Simulation summary

gas-phase dissociation GaMe(NCO)⁺ → GaMe + NCO⁺ | ωB97M-V//ωB97X-D3(BJ) (remark: not checked against measurements) | dissociation energy at 0 K: 7.58 eV
the gas-phase dissociation SiHMe(OEt)⁺ → SiHMe⁺ + OEt | ωB97M-V//ωB97X-D3(BJ) (remark: not checked against measurements; a structure keeps a stray imaginary mode) | dissociation energy at 0 K: 5.67 eV
gas-phase dissociation YCl3(PH3)⁻ → YCl2(PH3)⁻ (as loosely held pieces) + Cl | ωB97M-V//ωB97X-D3(BJ) (remark: not checked against measurements; a ground state's spin is unsure) | dissociation energy at 0 K: 5.38 eV
TaF⁻(g) → Ta⁻(g) + F(g) | ωB97M-V//ωB97X-D3(BJ) (remark: not checked against measurements; includes a large, rough spin-orbit shift; an atom's spin-orbit lowering may be too small) | dissociation energy at 0 K: 6.68 eV
gas-phase dissociation Mo(dmae)⁻ (rearranged) → Mo + dmae⁻, dmae: 2-dimethylaminoethoxo | ωB97M-V//ωB97X-D3(BJ) (remark: not checked against measurements; a ground state's spin is unsure) | dissociation energy at 0 K: 2.06 eV
the gas-phase dissociation SiF3(OEt)⁻ → SiF3⁻ + OEt | ωB97M-V//ωB97X-D3(BJ) (remark: not checked against measurements; a structure keeps a stray imaginary mode; the ion is at best metastable; a dipole-bound anion wouldn't show in this basis) | dissociation energy at 0 K: 2.07 eV
gas-phase dissociation Ge(CH2tBu)Cl3⁺ → GeCl3 + CH2tBu⁺ (rearranged) | ωB97M-V//ωB97X-D3(BJ) (remark: not checked against measurements; the ion is at best metastable) | dissociation energy at 0 K: -0.21 eV
the gas-phase dissociation Ta(O)H(OiPr)2⁺ (rearranged) → Ta(O)H(OiPr)⁺ + OiPr | ωB97M-V//ωB97X-D3(BJ) (remark: not checked against measurements) | dissociation energy at 0 K: 5.54 eV